Task: estimate the r2SCAN+rVV10 result for the band of the scissor of CH2 bonded to C and N (mixed with the umbrella of CH3 bonded to N; the lower in wavenumber of 2 such; one mode per cell) at the reacting site after the step Hf(NEtMe)4 → Hf(NEtMe)3* + NEtMe* on bare β-Si3N4(0001) (1.5 nm² cell) (remark: not checked against measurements; the product may have lower forms).
Answer: out-of-plane IR intensity per cell 0.0 km/mol

Q: What does PBEsol give for the band of the bend of CH bonded to two C (the 4th highest in wavenumber of 6 such; 2 modes per cell) at the reacting site after the step O-H* + SiPh(OMe)3 → O-SiPh(OMe)2* + MeOH on a-SiO2 with 4.1 surface OH sites per nm² (1.5 nm² cell) (remark: not checked against measurements; one small patch, and a learned potential made the glass; the product may have lower forms; rough, from few k-points)?
A: The infrared intensity per cell, sum of the two in-plane polarizations is 3.6 km/mol.

Q: What does rev-vdW-DF2 give for the band of the scissor of BH2 bonded to Ge and Si (one mode per cell) at the reacting site after the step BH3(g) → BH2* + H* (at the two atoms of one dimer (bare Si and bare Ge)) on otherwise H-passivated Si(001)-(2×1) surface (2.4 nm² cell) (remark: not checked against measurements; the product may have lower forms)?
A: The out-of-plane IR intensity per cell is 8.5 km/mol.

Task: estimate the PBEsol result for the band of the torsion of OH bonded to Hf (mixed with the Hf-O stretch of OH bonded to Hf; one mode per cell) at the reacting site before the step OH* + EtSH → SEt* + H2O on hydroxylated monoclinic HfO2(-111) slab carrying 2.3 bridging and 2.3 terminal OH groups per square nanometer (1.3 nm² cell) (remark: not checked against measurements).
Answer: out-of-plane IR intensity per cell 41 km/mol

Q: What does rev-vdW-DF2 give for the band of the Si-H stretch of SiH bonded to two Cl and Ge (one mode per cell) at the reacting site after the step SiH2Cl2(g) → SiHCl2* + H* (at two bonded surface atoms (bare Ge and bare Ge)) on otherwise H-covered Ge(110) (1.4 nm² cell) (remark: not checked against measurements; the product may have lower forms)?
A: The out-of-plane IR intensity per cell is 0.2 km/mol.